According to r2SCAN+rVV10, the reaction Ge-Se + HCl → Ge-Cl + H-Se of one molecule with one Ge-Se bond in GeSe in non-crystalline form (at one 2.4 Å bond picked as typical, with the attacked Ge bonded to 2 Se and 2 Ge, and the leaving Se to 2 Ge at an angle of 96° to the bond, with the molecule beside it, before it reacts) (remark: a learned potential made the glass) has a r(Ge_attacked–Se_leaving) of 2.39 Å, a r(Ge_attacked–Cl_molecule) of 4.60 Å, an interatomic distance between the reacting molecule's Cl and the migrating H of 1.39 Å and a d(Se_leaving–H_transferred) of 3.44 Å.